Calculated properties

With PBEsol on r²SCAN+rVV10 geometries, we obtain for the P4mm polymorph of BaTiO₃ in the bulk (at -0.6% biaxial strain in its (001) plane) (remark: not checked against measurements) an optical permittivity normal to (001) of 5.53.
Calculations on the P4mm polymorph of PbTiO₃ in the bulk (at -2% biaxial strain in its (001) plane) with PBEsol on r²SCAN+rVV10 geometries (remark: not checked against measurements) yield an optical permittivity normal to (001) of 6.44.
Calculations on the P4mm polymorph of PbZr₀.₅Ti₀.₅O₃ in the bulk (ordered alloy, stress-free) with PBEsol on r²SCAN+rVV10 geometries (remark: not checked against measurements) yield an optical permittivity normal to (001) of 6.25.